{"compound": "AgAu5Cu", "space_group": "Imm2", "method": "r2SCAN", "remark": "doubtful: the cell and its end members may not have kept one structure", "energy of mixing from Ag6Cu and Au6Cu in the Immm structure [meV/atom]": -20.70}